Computed values

compound; case; theory; remark; result
silicon (100) surface in the 2×1 reconstruction with one fluorine atom at each end of every dimer; "etch step (*Si)2SnF2 + HF(g) → (*Si)SnF3 + *SiH (HF breaking the Sn-Si back bond; once the site has reacted with 1 F2; Sn in place of the reacting Si atom), periodic slab with a lateral area of 1.18 nm²"; HSE06-D3(BJ)//r2SCAN+rVV10; r2SCAN+rVV10 missed its lab check on barriers; "reaction barrier measured from the adsorbed initial state 1.73 eV; relative TS energy (separated reactants = 0) 1.39 eV; backward activation energy Ea,b 1.29 eV"
amorphous SiO₂ surface bearing 4.1 OH groups per nm²; reaction OH* + triazole → C2H2N3* + H2O (triazole = 1,2,4-triazole), lateral cell area: 1.45 nm²; ωB97M-V//r2SCAN+rVV10; "r2SCAN+rVV10 missed its lab check on barriers; one patch of a glass that a learned potential made; the slab has a lower form"; "energy barrier with respect to the adsorbed state 1.42 eV; ETS − E(separated reactants) 0.16 eV"
H-terminated Si(001)-(2×1); "reaction GeH4(g) + H* → GeH3* + H2(g) (exchange with a surface group; the molecule's Ge atom gives one of its own H atoms to the leaving group, and takes the surface's) at a surface Ge atom next to Ge, 2.36 nm² slab cell"; HSE06-D3(BJ)//r2SCAN+rVV10; "not checked against measurements; a lower path may exist"; "activation energy with respect to the adsorbed reactant 2.15 eV; saddle-point energy relative to the separated reactants 1.86 eV; backward barrier from the adsorbed products 2.44 eV; overall reaction barrier, maximum energy rise from any state to a subsequent state, including product desorption 2.15 eV"
amorphous Al₂O₃ with 7.2 F/nm²; ligand transfer F* + AlCl(CH3)2 → CH3* + AlFCl(CH3), which hands CH3 to a top Al atom (originally bonded to 2 O and 2 F), lateral cell area of 1.11 nm²; r2SCAN+rVV10; "this method missed its lab check on barriers; a higher saddle may lie on the way; one patch of a glass that a learned potential made; the surface is metastable, as it has a lower form"; "reaction barrier with respect to the adsorbed reactant 1.02 eV; transition-state energy vs. reactants at infinite separation -0.96 eV; backward barrier from the adsorbed product state 0.48 eV; overall activation energy with desorption included, taken as the largest climb from any state to a later one 1.88 eV"
β-Si3N4(0001) with 6.0 Cl and 6.0 NH per nm²; reaction Cl* + aniline → NHPh* + HCl, 1.50 nm² cell; ωB97M-V//r2SCAN+rVV10; r2SCAN+rVV10 missed its lab check on barriers; "energy barrier with respect to the adsorbed state 1.75 eV; ETS − E(separated reactants) 1.29 eV"
hydroxylated monoclinic HfO₂(1̄11) with 2.3 terminal and 2.3 bridging OH/nm²; reaction O-H* + Si(OEt)4 → O-Si(OEt)3* + EtOH (first ligand exchange), 1.31 nm² slab cell; ωB97M-V//r2SCAN+rVV10; r2SCAN+rVV10 missed its lab check on barriers; "activation energy with respect to the adsorbed reactant 0.69 eV; saddle-point energy relative to the separated reactants -2.04 eV; backward barrier from the adsorbed products 0.56 eV; overall reaction barrier, maximum energy rise from any state to a subsequent state, including product desorption 0.97 eV"
bare W(110); "reaction MoCl4* → MoCl3* + Cl* (further dissociation; following MoCl5 → MoCl4* + Cl*; the grafted Mo is bonded to four W of the surface), 1.13 nm² cell"; r2SCAN+rVV10; not checked against measurements; ΔE‡ 0.09 eV
(110) face of germanium capped with hydrogen atoms; "reaction Si3H8(g) + H* → Si2H5* + SiH4(g) (exchange with a surface group; the molecule's Si atom gives one of its own H atoms to the leaving group, and takes the surface's) at a surface Ge atom, 1.36 nm² slab cell"; r2SCAN+rVV10; not checked against measurements; "activation energy with respect to the adsorbed reactant 1.76 eV; saddle-point energy relative to the separated reactants 1.43 eV; backward barrier from the adsorbed products 2.05 eV; overall reaction barrier, maximum energy rise from any state to a subsequent state, including product desorption 1.76 eV"
H-terminated Si₀.₇₅Ge₀.₂₅(001)-(2×1) apart from the reaction site, pseudomorphically strained to Si (−1.0%); "reaction SiHCl3(g) → SiHCl2* + Cl* (dissociative adsorption; SiHCl2 goes to the Ge atom and Cl to the Si atom) at the two atoms of one dimer (bare Si and bare Ge), 2.36 nm² slab cell"; HSE06-D3(BJ)//r2SCAN+rVV10; "r2SCAN+rVV10 missed its lab check on barriers; one random arrangement of the alloy"; "activation energy with respect to the adsorbed reactant 0.23 eV; saddle-point energy relative to the separated reactants -0.31 eV; ΔE‡_rev 2.08 eV; maximum uphill energy along the reaction pathway, from any state to any later one 0.23 eV"
amorphous InGaZnO4 with 6.9 OH per nm²; "reaction O-H* + O-AlEt2* → (O)2AlEt* + C2H6 (later ligand exchange; following O-H* + AlEt3 → O-AlEt2* + C2H6; the grafted Al is bonded to one O and one OH of the surface), 1.16 nm² cell"; HSE06-D3(BJ)//r2SCAN+rVV10; "r2SCAN+rVV10 missed its lab check on barriers; one patch of a glass that a learned potential made; other bonds change too; the products lie above the transition state; the saddle covers only part of the step"; "barrier height with respect to the start of the path 1.02 eV; overall reaction barrier, maximum energy rise from any state to a subsequent state, including product desorption 1.23 eV"
pristine rutile TiO₂(110); etch step PF3(g) → F (on 1 Ti) + PF2 (on 1 O and 1 Ti) (PF3 breaking its P-F bond), lateral cell area of 1.15 nm²; HSE06-D3(BJ)//r2SCAN+rVV10; "not checked against measurements; sensitive to the slab's thickness"; "reaction barrier with respect to the adsorbed reactant 0.94 eV; transition-state energy vs. reactants at infinite separation 0.34 eV; activation barrier in the reverse direction 2.03 eV; effective activation energy Ea,eff (largest uphill climb from any state to a later one) 0.94 eV"
bare Ru(0001); "reaction NMe2* → MeN=CH2* + H* (ligand's decomposition on a metal; following HNMe2 → NMe2* + H), 1.01 nm² cell"; rev-vdW-DF2//r2SCAN+rVV10; -; "ΔE‡ 0.41 eV; ΔE‡_rev 0.73 eV"
α-AlF3(01-12) at its fivefold site; ligand transfer F* + Sn(acac)2 → acac* + SnF(acac), which hands acac to a top Al atom (originally bonded to 5 F), 1.92 nm² cell; r2SCAN+rVV10; "this method missed its lab check on barriers; a higher saddle may lie on the way; a lower path may exist; the saddle covers only a later part of the step; the saddle may be that of another motion"; "reaction barrier with respect to the path's starting point 0.29 eV; transition-state energy vs. reactants at infinite separation -1.93 eV; overall activation energy with desorption included, taken as the largest climb from any state to a later one 1.13 eV"